Computed values

Compound; Symmetry; System; Method; Remark; Result
RbZnGaBr6; P312, #149; at the lattice parameters of RbZnInBr6; DFT-r2SCAN; -; "average nearest-neighbor distance 2.686 Å; mean bond length between the Ga site and its 6 nearest neighbours 2.572 Å"
MgCd2Zn2O5; R3m; +2% biaxial strain in the (10-10) plane, other dimensions held; DFT-HSE06; -; "average nearest-neighbor distance 2.033 Å; shortest Cd–X distance (X in the first shell) 2.173 Å; longest Cd–X distance (X = first-shell neighbor) 2.229 Å"
K2TiTeO6; Fm-3m, #225; at the lattice parameters of K2HfTeO6; DFT-r2SCAN; -; "average nearest-neighbor distance 2.149 Å; mean bond length between the Ti site and its 6 nearest neighbours 2.034 Å"
MgLaNi2P2; P-3m1, #164; under biaxial strain of -1.5% in the (11-20) plane, other dimensions fixed; DFT-r2SCAN; -; "average nearest-neighbor distance 2.447 Å; shortest La–X distance (X in the first shell) 3.004 Å; longest La–X distance (X = first-shell neighbor) 3.461 Å"
LaRu2GeSi; I4mm, #107; at the lattice parameters of LaCo2GeSi; DFT-r2SCAN; -; "average nearest-neighbor distance 2.487 Å; mean bond length between the Ru site and its 4 nearest neighbours 2.358 Å"
RhCu2In; I-4m2, #119; at the lattice parameters of RhZn2In; DFT-r2SCAN; -; "average nearest-neighbor distance 2.729 Å; mean bond length between the Cu site and its 12 nearest neighbours 2.790 Å"
Pd2B; Pnnm; -3.6% biaxial strain in the (100) plane, other dimensions held; DFT-r2SCAN; -; "average nearest-neighbor distance 2.068 Å; shortest Pd–X distance (X in the first shell) 2.068 Å; longest Pd–X distance (X = first-shell neighbor) 2.082 Å"
ordered W0.25Mo0.75Te2; Imm2, #44; under biaxial strain of +3% in the (010) plane, other dimensions fixed; r2SCAN+rVV10; -; "average nearest-neighbor distance 2.744 Å; shortest Mo–X distance (X in the first shell) 2.744 Å; longest Mo–X distance (X = first-shell neighbor) 2.748 Å"
YCoAl2; Cmcm; on the lattice of YPdAl2; DFT-r2SCAN; -; "average nearest-neighbor distance 2.538 Å; mean bond length between the Co site and its 9 nearest neighbours 2.703 Å"
Ag2Pt5; I4/mmm, #139; at the lattice parameters of Ag2Ru5; DFT-r2SCAN; -; "average nearest-neighbor distance 2.708 Å; mean bond length between the Pt site and its 12 nearest neighbours 2.734 Å"
Ga3AlP2Sb2; R3m, #160; ε = +2.4% along [11-20], all other strain components zero; DFT-r2SCAN; -; "average nearest-neighbor distance 2.469 Å; shortest Ga–X distance (X in the first shell) 2.375 Å; longest Ga–X distance (X = first-shell neighbor) 2.666 Å"
moncheite (platinum ditelluride); -; under biaxial strain of -2.4% in the (0001) plane, other dimensions fixed; DFT-r2SCAN; -; "average nearest-neighbor distance 2.679 Å; shortest Pt–X distance (X in the first shell) 2.679 Å; longest Pt–X distance (X = first-shell neighbor) 2.679 Å"
wurtzite cadmium telluride; P63mc, #186; +1.5% shear deformation between [11-20] and [1-100]; DFT-HSE06; -; "average nearest-neighbor distance 2.838 Å; shortest Cd–X distance (X in the first shell) 2.838 Å; longest Cd–X distance (X = first-shell neighbor) 2.846 Å"
Ca2In3GaTe8; Pm; +3.6% biaxial strain in the (010) plane, other dimensions held; DFT-HSE06; -; "average nearest-neighbor distance 2.846 Å; shortest Ca–X distance (X in the first shell) 3.368 Å; longest Ca–X distance (X = first-shell neighbor) 3.886 Å"
Ag2CuIn; I4/mmm; on the lattice of Pd2CuIn; DFT-r2SCAN; -; "average nearest-neighbor distance 2.737 Å; mean bond length between the Ag site and its 12 nearest neighbours 2.790 Å"
PdSbAs; Pmn21, #31; under biaxial strain of +1.6% in the (001) plane, other dimensions fixed; DFT-r2SCAN; -; "average nearest-neighbor distance 2.574 Å; shortest Pd–X distance (X in the first shell) 2.531 Å; longest Pd–X distance (X = first-shell neighbor) 2.698 Å"
Cd4HgTe5; R3m; +4.5% shear strain between [11-20] and [0001]; DFT-r2SCAN; -; "average nearest-neighbor distance 2.834 Å; shortest Hg–X distance (X in the first shell) 2.838 Å; longest Hg–X distance (X = first-shell neighbor) 2.852 Å"
Ba4P2O; Cmce, #64; under biaxial strain of +1% in the (001) plane, other dimensions fixed; DFT-r2SCAN; -; "average nearest-neighbor distance 2.900 Å; shortest O–X distance (X in the first shell) 2.621 Å; longest O–X distance (X = first-shell neighbor) 3.003 Å"
BaCu2AsP; I4mm, #107; at the lattice parameters of BaRh2AsP; DFT-r2SCAN; -; "average nearest-neighbor distance 2.566 Å; mean bond length between the Cu site and its 4 nearest neighbours 2.393 Å"
scandium dioxide (ScO2); C2/m, #12; ε = +3% along [100], all other strain components zero; DFT-HSE06; -; "average nearest-neighbor distance 1.882 Å; shortest O–X distance (X in the first shell) 1.432 Å; longest O–X distance (X = first-shell neighbor) 2.168 Å"
LaAgPdAu; Pmmm; on the lattice of LaRhPdAu; DFT-r2SCAN; -; "average nearest-neighbor distance 2.903 Å; mean bond length between the Ag site and its 12 nearest neighbours 2.994 Å"
Pt4Ta3Nb; I4/mmm; on the lattice of Pt4NbV3; DFT-r2SCAN; -; "average nearest-neighbor distance 2.713 Å; mean bond length between the Ta site and its 12 nearest neighbours 2.742 Å"
Na2MnSnS4; I-4, #82; at the lattice parameters of Na2MnSnSe4; DFT-PBEsol; -; "average nearest-neighbor distance 2.567 Å; mean bond length between the S site and its 4 nearest neighbours 2.725 Å"
LiIrSe2; R-3m, #166; under biaxial strain of +3% in the (11-20) plane, other dimensions fixed; DFT-r2SCAN; -; "average nearest-neighbor distance 2.618 Å; shortest Li–X distance (X in the first shell) 2.875 Å; longest Li–X distance (X = first-shell neighbor) 2.933 Å"
Hf4CN3; Cmmm, #65; at the lattice parameters of Ti4CN3; DFT-r2SCAN; -; "average nearest-neighbor distance 2.123 Å; mean bond length between the Hf site and its 6 nearest neighbours 2.128 Å"
Pb2Mg2S3Se; R-3m, #166; at the lattice parameters of Pb2Cd2S3Se; DFT-r2SCAN; -; "average nearest-neighbor distance 2.843 Å; mean bond length between the Mg site and its 6 nearest neighbours 2.746 Å"
LaH2I; R-3m, #166; +1.5% shear deformation between [11-20] and [1-100]; r2SCAN+D3(BJ); -; "average nearest-neighbor distance 2.601 Å; shortest H–X distance (X in the first shell) 2.368 Å; longest H–X distance (X = first-shell neighbor) 2.784 Å"
Al2SiSe; I-42d; on the lattice of Al2SiTe; DFT-r2SCAN; -; "average nearest-neighbor distance 2.540 Å; mean bond length between the Se site and its 4 nearest neighbours 2.667 Å"
germanium disulfide (GeS2); P42/nmc, #137; +3.6% shear deformation between [100] and [001]; r2SCAN+D3(BJ); -; "average nearest-neighbor distance 2.232 Å; shortest S–X distance (X in the first shell) 2.231 Å; longest S–X distance (X = first-shell neighbor) 2.235 Å"
Pb6S3SeTe2; C2/m, #12; +5.4% shear deformation between [010] and [100]; DFT-HSE06; -; "average nearest-neighbor distance 2.970 Å; shortest Te–X distance (X in the first shell) 3.139 Å; longest Te–X distance (X = first-shell neighbor) 3.312 Å"
CaLi2Zn2; I4/mmm, #139; at the lattice parameters of CaCu2Zn2; DFT-r2SCAN; -; "average nearest-neighbor distance 2.581 Å; mean bond length between the Li site and its 5 nearest neighbours 2.459 Å"
silica (SiO2); Ama2, #40; -; DFT-HSE06; doubtful: two programs disagree under PBEsol; average nearest-neighbor distance 1.609 Å